Calculated properties

According to MACE-MPA-0+D3(BJ) (machine-learned potential), the lithium barium tin oxide Li2BaSnO4 (space group I-42m) has an average volume per atom of 14.1 Å³ per atom.
According to DFT-r2SCAN, Al4Ga3InSr2Ba2 (space group I4mm) has an average volume per atom of 27.4 Å³ per atom.
At the DFT-HSE06 level, Pb4ZnS5 (space group R-3m) shows a mass density of 7.201 g/cm³, an avg. NN distance r_NN of 2.871 Å, a lattice constant a of 4.082 Å, a lattice parameter c of 50.54 Å and an average distance from the Zn site to its 6 nearest neighbors of 2.685 Å.
At the PET-OMat-S (machine-learned potential) level, TeSe3 (space group R-3c) shows an average volume per atom of 25.2 Å³ per atom.
According to BEEF-vdW, the Rh-Ir compound RhIr3 (space group Cmmm) has an average volume per atom of 14.5 Å³ per atom.
According to DFT-r2SCAN, the nickel germanide Ni2Ge (space group P63/mmc) ((0001) biaxial strain, ε = -2%) has an average volume per atom of 11.2 Å³ per atom.
At the DFT-PBEsol level, the lanthanum bismuth oxide La2BiO3 (space group C2/m) shows a density of states within about 0.4 eV of the Fermi energy of 0.315 states/eV per atom and a highest Γ-point phonon frequency of the simulation cell of 532.6 cm-1.
At the PET-OMat-S (machine-learned potential) level, InPd2Ga (space group Cmcm) shows an average volume per atom of 16.7 Å³ per atom.
At the DFT-r2SCAN level, the aluminum selenide AlSe (space group Pnnm) shows a lowest optical-branch frequency at the BZ center (negative for an imaginary mode) of 57.72 cm-1, a mean electronic dielectric constant ε_∞ of 6.021 and an orientationally averaged refractive index in the long-wavelength limit of 2.454.
At the AM05+U level, GeCu2O4 (space group Fddd) ((110) biaxial strain, ε = +2%) shows a magnetic moment of 0.00 μ_B/atom.
At the optB86b-vdW level, the Mg-La-Zn compound MgLa2Zn (space group Fm-3m) shows an average volume per atom of 27.9 Å³ per atom.
According to rVV10, WHf3Te8 (space group P-6m2) has a density of states within about 0.4 eV of the Fermi energy of 0.378 states/eV per atom, a VRH shear modulus G of 16.63 GPa, a VRH-averaged elastic modulus E of 43.02 GPa, a c11 of 87.73 GPa, a c12 of 31.48 GPa and a c13 of 12.89 GPa.
At the PET-OMAD-S (machine-learned potential) level, quartz (SiO2) (space group P3221) ((0001) biaxial strain, ε = -1%) shows a mean κ_lat (T = 300 K) of 6.178 W/(m·K), a phonon thermal conductivity perpendicular to the c-axis at 300 K of 4.570 W/(m·K), a κ_ph ∥ c at 300 K of 9.394 W/(m·K) and an isotropic average of the lattice thermal conductivity tensor at 300 K in the absence of isotopic disorder of 6.192 W/(m·K). In the lab, unstrained SiO2 (quartz, P3121) shows a thermal conductivity of 7.69 W/(m K) (average over directions) and a thermal conductivity of 6.69 W/(m K) (single crystal, in the basal plane, approximate value). In the lab, unstrained SiO2 (α-quartz, P3121) shows a thermal conductivity of 10.4 W/(m K) (single crystal, along c, 300 K).
At the DFT-PBEsol level, the hafnium zirconium nitride Hf2ZrN (space group Cmmm) shows a density of states within about 0.2 eV of the Fermi energy of 0.445 states/eV per atom, an avg. Fermi velocity v_F of 3.926 10⁵ m/s, a VRH shear modulus G of 72.38 GPa, a VRH-averaged elastic modulus E of 186.2 GPa, a ν_H of 0.286 and a v_L (polycrystal) of 4.651 km s⁻¹.
According to DFT-PBEsol, the Ti-Nb-Mo compound TiNbMo3 (space group R3m) (remark: without LO-TO splitting) has an ω_max(Γ) of 271 cm-1.
At the DFT-HSE06 level, the magnesium aluminum titanium oxide MgAl2TiO6 (space group R3) (-1.2% strain applied along the [0001] axis) shows an average volume per atom of 9.2 Å³ per atom.
At the PET-OMat-S (machine-learned potential) level, Sc2GeTe (space group R-3m) shows a bulk modulus B of 63 GPa.
At the DFT-PBEsol level, MoVP (space group P-62m) shows a mass density of 7.615 g/cm³, an avg. NN distance r_NN of 2.422 Å, a lattice constant a of 6.497 Å, a lattice parameter c of 3.183 Å and an average distance from the Mo site to its 11 nearest neighbors of 2.668 Å.
According to PBE0, ZnMgRbBO3Br2 (space group R3) (remark: without LO-TO splitting) has an ω_max(Γ) of 1277 cm-1.
At the DFT-PBEsol level, the Ta-W-Ru compound TaW2Ru (space group C2/m) shows a formation energy per atom of -0.01 eV/atom.
At the DFT (LDA) level, Sn4SSeTe2 (space group R-3m) (at 6 GPa) (remark: without LO-TO splitting) shows an ω_max(Γ) of 218 cm-1.
At the vdW-DF2 level, Ti3S2O4 (space group C2/m) shows a highest Γ-point phonon frequency of the simulation cell of 598.6 cm-1.
At the SevenNet-0 (machine-learned potential) level, SrPdPt2O6 (space group Cmmm) (remark: without LO-TO splitting) shows an ω_max(Γ) of 634 cm-1.
At the DFT-r2SCAN level, Hg4SSe2Te (space group I-42m) shows a lowest optical-branch frequency at the BZ center (negative for an imaginary mode) of 14.83 cm-1.